First-principles data

oxygen monovacancy in the near-interface region of HfO2/SiO2 on (001) Si0.75Ge0.25 under Si-matched in-plane strain, 2.6 Å into the amorphous SiO2 from interface 1, the upper (001) face of Si0.75Ge0.25 against SiO2, total charge 0, reaction: among the atoms of Si-Si + H2, a step that breaks H-H and forms Hf-O, Si-H and Si-H by r²SCAN (remark: one path at one site in one model; a more direct path may be much lower; the reactants have a lower arrangement; not checked against measurements) => forward barrier 1.48 eV